First-principles data

PBEsol + Kubo-Greenwood run on tetragonal W2N in I4_1/amd, No. 141, Cl randomly substituted for N, N-site fraction 19%, overall site fraction 6.2/100, no phonons, direction-averaged (remark: not checked against measurements; the lattice partly rebuilt itself on relaxing; a cell changed shape, which a film might not allow; not fully relaxed) finished: ρ_res = 142 micro-ohm cm, specific residual resistivity of the defects ρ_0/c = 23 μΩ cm per % of sites
PBE0-D3(BJ) run on gas-phase reaction Nb(OtBu)5 + H2O → Nb(OH)(OtBu)4 + tBuOH (remark: not checked against measurements) finished: reaction enthalpy ΔH_r at T = 298 K = 2.3 kJ/mol, ΔS of reaction at T = 298 K and p = 1 bar = 41 J/(mol K)